Calculated properties

Ir3ScB2 in No. 191
functional: LDA+SOC
remark: doubtful: the cell's symmetry or starting geometry may have kept it from a lower structure
electronic density of states near the Fermi level (within about 0.4 eV): 0.434 states/eV per atom

YGaAl2 in P4/mmm, Si substituting for Al, 1 in 16
functional: PBEsol
electronic density of states near the Fermi level (within about 0.4 eV): 0.345 states/eV per atom